Q: What does rev-vdW-DF2 give for atomic F adsorbed on Mo(321) (remark: this method missed its lab check on binding energies)?
A: The free energy of adsorption with harmonic vibrational contributions at 200 °C and 10 Pa is -4.79 eV, the free energy of adsorption with harmonic vibrational contributions at 300 °C and 10 Pa is -4.58 eV and the free energy of adsorption with harmonic vibrational contributions at 400 °C and 10 Pa is -4.37 eV.

Q: What does rev-vdW-DF2 give for the PF<sub>3</sub> adsorbate on Rh(211) (remark: this method missed its lab check on binding energies)?
A: The free energy of adsorption with harmonic vibrational contributions at 200 °C and 10 Pa is -0.59 eV, the free energy of adsorption with harmonic vibrational contributions at 300 °C and 10 Pa is -0.34 eV and the free energy of adsorption with harmonic vibrational contributions at 400 °C and 10 Pa is -0.10 eV.

Task: estimate the optB88-vdW//rev-vdW-DF2 result for the CH<sub>3</sub>NCO adsorbate on Ru(10-11) (remark: the same calculation in rev-vdW-DF2 missed its lab check on binding energies).
Answer: free energy of adsorption with harmonic vibrational contributions at 200 °C and 10 Pa -0.79 eV, free energy of adsorption with harmonic vibrational contributions at 300 °C and 10 Pa -0.51 eV and free energy of adsorption with harmonic vibrational contributions at 400 °C and 10 Pa -0.24 eV

Q: What does rev-vdW-DF2 give for SiBr<sub>3</sub>N(CH<sub>3</sub>)<sub>2</sub> on tetragonal MoSi<sub>2</sub>(112) with Si termination (remark: this method missed its lab check on binding energies)?
A: The free energy of adsorption with harmonic vibrational contributions at 200 °C and 10 Pa is 0.48 eV, the free energy of adsorption with harmonic vibrational contributions at 300 °C and 10 Pa is 0.78 eV and the free energy of adsorption with harmonic vibrational contributions at 400 °C and 10 Pa is 1.08 eV.